First-principles data

According to rev-vdW-DF2, CH₂CHCHCH on the Al-terminated (101̄1) surface of Ni₂Al₃ has a shortest bond from adsorbate C to surface Al of 2.02 Å, a C-H bond length within the adsorbate of 1.10 Å and a longest C-C bond length within the adsorbate of 1.53 Å.
According to HSE06, the Sc_Hf–Si_Hf complex in monoclinic HfO₂ (P2₁/c) (charge -2, spin 1/2, about C1 symmetry, nucleus: O with 1 Si at 1.68 Å and 2 Hf at 2.11 to 2.19 Å, 1.68 Å from the atom with the most spin) has an isotropic ¹⁷O hyperfine coupling a of -65.8 MHz, an axial ¹⁷O hyperfine coupling b (A∥ = a + 2b) of -8.48 MHz, a quadrupole coupling eQVzz/h of ¹⁷O of -3.26 MHz, a field-gradient asymmetry η of 0.65, a net spin on the atom (in its Voronoi cell) of 0.053 electrons and a net s spin on the atom (in its PAW sphere) of 0.007 electrons.
At the ωB97M-V/SMD//B3LYP-D4 level, the aqueous cleavage of the Si-N bond of Si(NH2)2(OH)-NHSiH3 (a cluster model of silicon nitride) by HF (4 further explicit waters, etchant at 1 mol/L, associative path) (remark: this method missed its lab check) shows a Gibbs energy of the third intermediate relative to the separated reactants (adduct, 25 °C) of -10.2 kJ/mol, a Gibbs energy of the fourth transition state relative to the separated reactants (Si-N breaks, 25 °C) of -4.1 kJ/mol and a Gibbs energy of the product complex relative to the separated reactants (25 °C) of -67.3 kJ/mol.
At the RPBE//rev-vdW-DF2 level, the HCl* → Cl* + H* step on Al-terminated RuAl(100) carrying a preadsorbed chlorine density of 5.6 per nm² (1.07 nm² cell) (remark: the search may have missed a lower arrangement of the layer) shows a reverse activation barrier from the separately adsorbed products of 1.35 eV.
At the HSE06 level, a C vacancy with 3 N in place of 3 Si beside it near the interface of SiO2 on the polar faces of 4H-SiC (3.8 Å into the 4H-SiC from interface 1, the Si face, (0001), of 4H-SiC against SiO2) (remark: one site in one model; a broken-symmetry spin state) shows a largest Hirshfeld spin of one atom, on C (charge state -2) of 0.46 μB.
At the DD-PBE0 on HSE06 geometries level, the B_Si–Cl_C complex in 4H-SiC (P6₃mc) (4H polytype, charge -1, spin 1/2, on the hexagonal site of C and the quasi-cubic site of Si, about C1 symmetry, nucleus: Si with 4 C at 1.88 to 1.90 Å, 2.67 Å from the atom with the most spin) (remark: the isotropic part lacks core polarization) shows an isotropic ²⁹Si hyperfine coupling a of -10.3 MHz and an axial ²⁹Si hyperfine coupling b (A∥ = a + 2b) of -1.68 MHz.
According to transition-state theory on r²SCAN-D4//PBE0-D3(BJ), the gas-phase reaction Ir(iPr-amd)(CO)2 + NH3 → Ir(NH2)(CO)2 + HiPr-amd (iPr-amd: N,N'-diisopropylacetamidinato) (remark: not checked against measurements; the saddle lies below the separated products; the barrier from the reactants' complex may be much higher) has a log10 of the rate per molecule in s⁻¹ under 100 Pa of the co-reactant (300 °C) of -2.1 and a log10 of the rate per molecule in s⁻¹ under 100 Pa of the co-reactant (400 °C) of -0.4.
At the RPBE level, a lone aluminum adatom at a B step on Al(111) whose edge has silver in every second site (remark: the same calculation in r2SCAN+rVV10 missed its lab check on barriers; the adatom is metastable, as it's lower once it enters or rearranges the surface; the added element's arrangement is assumed) shows a hopping barrier on the upper terrace of 0.124 eV, a hopping barrier along the step's foot of 0.324 eV, a barrier for descending the step by a hop, from its upper edge of 0.308 eV, a Ehrlich-Schwoebel barrier by a hop (descent saddle less terrace saddle) of 0.313 eV, a barrier for descending the step by exchange, from its upper edge of 0.117 eV and a Ehrlich-Schwoebel barrier by exchange (descent saddle less terrace saddle) of 0.122 eV.